DFT results

At the HSE03 level, ZrTiNi (P4/nmm, No. 129) shows a mean density of states in a window of roughly ±0.2 eV centred on E_F of 0.770 states/eV per atom. According to PBEsol, InAlPBi (P2221) has a bulk elastic modulus of 53 GPa.